Calculated properties

formula, space group, case, functional, remark, largest persistent d-electron local moment in the paramagnet [Bohr magnetons], maximum instantaneous local moment of a d shell [Bohr magnetons]
Mn4SnSb3, "P-6m2, No. 187", -, PBEsol+DMFT, -, 2.889, 3.170
K2NbRuO6, "Fm-3m, No. 225", "Va_K[0], 30-atom cell", PBEsol+DMFT, -, 1.820, 2.315
Tl2Fe3S4, "C2/m, No. 12", -, PBEsol+DMFT, -, 0.991, 2.043
stibnite antimony trisulfide, -, "vanadium at the antimony position (3-fold site), 6.25% V", PBEsol+DMFT, -, 2.118, 2.411
rock-salt CrN, Fm-3m, "Ga substituting for Cr, 1 in 16", PBEsol+DMFT, not the ground state, 2.661, 2.912
cubic perovskite SrFeO3, Pm-3m, "Zr substituting for Sr, 1 in 7", PBEsol+DMFT, -, 4.117, 4.225
MnPt2Sn4, R-3m, -, PBEsol+DMFT, -, 3.620, 3.746
NiTa2F12, "P-1, No. 2", "2D slab, 2 layers", PBEsol+DMFT, -, 1.927, 1.946